With HISS, we obtain for intermetallic La2Au3ZnGa4 (P-4m2) an electronic DOS in a window of about ±0.4 eV centered on the Fermi energy of 0.342 states/eV per atom.
With LDA, we obtain for vanadium nickel telluride (VNi2Te3) (P2_1/m) an electronic DOS in a window of about ±0.4 eV centered on the Fermi energy of 0.654 states/eV per atom.
With SOGGA, we obtain for intermetallic Mg14InBi (P4/mmm) an electronic DOS in a window of about ±0.4 eV centered on the Fermi energy of 0.413 states/eV per atom.
Calculations on Si substituting for Ge (site 3 of 3) in Sr2Zn3InGe4 (P-4m2) (12.5% Si) with MN15-L (remark: doubtful: the k-mesh, or the interpolation on it, may be too coarse) yield an electronic DOS in a window of about ±0.4 eV centered on the Fermi energy of 0.166 states/eV per atom.
Calculations on a neutral interstitial Cu atom (Cu_{i}) in C5NbSi3W (P3m1) (40-atom simulation cell) with r2SCAN+SOC (remark: doubtful: the cells may differ in a second way, such as a distortion that only some of them made, so their differences needn't come from the stated change) yield an electronic DOS in a window of about ±0.4 eV centered on the Fermi energy of 0.200 states/eV per atom.
With r2SCAN, we obtain for nickel oxide (Ni5O8) (R-3m) an electronic DOS in a window of about ±0.4 eV centered on the Fermi energy of 0.330 states/eV per atom, a spin polarisation of the electronic states near the Fermi level of 9.06 % and a maximum local spin moment of 1.706 μ_B.
Calculations on SrCuGa6 (P4/mmm) with r2SCAN+rVV10 yield an electronic DOS in a window of about ±0.4 eV centered on the Fermi energy of 0.234 states/eV per atom.
With r2SCAN, we obtain for hafnium tantalum antimonide (HfTa4Sb4) (I4/m) an electronic DOS in a window of about ±0.4 eV centered on the Fermi energy of 0.448 states/eV per atom and an enthalpy of mixing ΔH_mix from the I4/m end members Hf5Sb4 and Ta5Sb4 of 52.30 meV per atom.
Calculations on a neutral Cu monovacancy (VCu) (3-fold site) in hexagonal cupric sulfide (36-atom simulation cell) with r2SCAN yield an electronic DOS in a window of about ±0.4 eV centered on the Fermi energy of 0.384 states/eV per atom.
Calculations on a Pd dopant on a Rh site (PdRh) (site 1 of 3) in intermetallic Zr3MoRh2 (P-3m1) (1 out of 12) with HSE12s yield an electronic DOS in a window of about ±0.4 eV centered on the Fermi energy of 0.440 states/eV per atom.
With MS0, we obtain for a Fe dopant on a Ge site (FeGe) in AgGeP3Si (Cm) (25% Fe-doped) an electronic DOS in a window of about ±0.4 eV centered on the Fermi energy of 0.153 states/eV per atom and a spin polarisation of the electronic states near the Fermi level of 28.76 %.
Calculations on Cs2TaBrI5 (I4mm) with optB88-vdW yield an electronic DOS in a window of about ±0.4 eV centered on the Fermi energy of 0.773 states/eV per atom.